DFT results

PW6B95-D3(BJ)//ωB97X-D3(BJ) predicts that the gas-phase reaction between WOF4 and HCl yielding the addition product W(OH)ClF4 (remark: not checked against measurements) has an enthalpic barrier at 298 K from infinitely separated reactants along the singlet reaction path of 78.3 kJ mol⁻¹.
ωB97M-V//PBE0-D3(BJ) predicts that the gas-phase reaction BMe2(NEt2) → BHMe2 + EtN=CHMe (remark: not checked against measurements) has a one-step activation enthalpy at 298 K of 230.4 kJ mol⁻¹, a one-step free-energy barrier, ΔG‡, at T = 298 K and p = 1 bar of 232 kJ mol⁻¹, a one-step free-energy barrier, ΔG‡, at T = 500 K and p = 1 bar of 232 kJ mol⁻¹ and a one-step free-energy barrier, ΔG‡, at T = 700 K and p = 1 bar of 231 kJ mol⁻¹.
ωB97M-V//PBE0-D3(BJ) gives the gas-phase reaction InH2(NHtBu) → InH2(NH2) + Me2C=CH2 (remark: not checked against measurements) a one-step activation enthalpy at 298 K of 286.1 kJ mol⁻¹, a one-step free-energy barrier, ΔG‡, at T = 298 K and p = 1 bar of 283 kJ mol⁻¹, a one-step free-energy barrier, ΔG‡, at T = 500 K and p = 1 bar of 282 kJ mol⁻¹ and a one-step free-energy barrier, ΔG‡, at T = 700 K and p = 1 bar of 280 kJ mol⁻¹.
ωB97M(2)//PBE0-D3(BJ) gives the gas-phase reaction GeMe3(nBu) → GeHMe3 + C4H8 (C4H8: 1-butene) (remark: not checked against measurements) a one-step activation enthalpy at 298 K of 382.9 kJ mol⁻¹.
CCSD(T)//PBE0-D3(BJ) predicts that the gas-phase reaction SiEt4 + H2S → SiEt3(SH) + C2H6 (remark: not checked against measurements; the barrier from the reactants' complex may be much higher) has a one-step enthalpic barrier at 298 K, measured from the isolated reactants of 212.4 kJ mol⁻¹.
r2SCAN-D4//ωB97X-D3(BJ) predicts that the oxidative addition Pt(CH2CHCH2)2(g) + H2(g) → PtH2(CH2CHCH2)2(g) (remark: the same calculation in ωB97M-V missed its lab check on activation energies) has an enthalpic barrier at 298 K from infinitely separated reactants along the singlet reaction path of 65.2 kJ mol⁻¹.
ωB97M(2)//PBE0-D3(BJ) predicts that the gas-phase reaction Sc(OtBu)3 + NH3 → Sc(NH2)(OtBu)2 + tBuOH (remark: not checked against measurements; the saddle lies below the separated products; the reactants first form a complex; the barrier from the reactants' complex may be much higher) has a one-step enthalpic barrier at 298 K, measured from the isolated reactants of -29.9 kJ mol⁻¹.
ωB97M-V//ωB97X-D3(BJ) gives TiF4 + N2H4 → Ti(NH2NH)F3 + HF (gas-phase protonolysis) (remark: this method missed its lab check on activation energies; the saddle lies below the separated products) an enthalpic barrier at 298 K from infinitely separated reactants along the singlet reaction path of 31.9 kJ mol⁻¹.